{"compound": "Cu₂MnSnTe₂Se₂", "space_group": "C2, no. 5", "method": "r²SCAN+rVV10", "elastic constant C11 [GPa]": 82.4, "elastic constant C12 [GPa]": 47.4, "elastic constant C13 [GPa]": 39.6, "elastic constant C22 [GPa]": 71.9, "elastic constant C23 [GPa]": 50.0, "elastic constant C33 [GPa]": 82.6}
{"compound": "La₃Cu₂Ag₂", "space_group": "C2/m, no. 12", "method": "r²SCAN", "elastic constant C11 [GPa]": 75.2, "elastic constant C12 [GPa]": 54.2, "elastic constant C13 [GPa]": 44.3, "elastic constant C22 [GPa]": 67.6, "elastic constant C23 [GPa]": 49.8, "elastic constant C33 [GPa]": 76.5}
{"compound": "SiBiP", "space_group": "Cc, no. 9", "method": "r²SCAN+rVV10", "elastic constant C46 [GPa]": -16.5}
{"compound": "SrMgBiF", "space_group": "P4/nmm, no. 129", "method": "r²SCAN+rVV10", "elastic constant C11 [GPa]": 95.4, "elastic constant C12 [GPa]": 17.8, "elastic constant C13 [GPa]": 31.2, "elastic constant C33 [GPa]": 59.9, "elastic constant C44 [GPa]": 29.8, "elastic constant C66 [GPa]": 23.4}